Computed values

OFR2 predicts that TiTa2Nb3N6 (P3m1) has a volume of 10.6 Å³/atom.

WC gives MgLaAgIn (F4̄3m) a volume of 24.2 Å³/atom.